Calculated properties

At the GGA-PBEsol level, YLu<sub>2</sub>B<sub>6</sub> (space group R-3m) shows a cell volume per atom of 11.2 Å³ per atom.